| compound | case | method | remark | energy change on moving the solute from a substitutional site in bulk Mo to the segregation site [eV] |
|---|---|---|---|---|
| Br segregated at the Σ5 (310)[001] symmetric tilt grain boundary in bcc Mo | energetically preferred interstitial position, 0.78 nm² of boundary area per solute atom | r²SCAN | this method missed its lab check | -0.51 |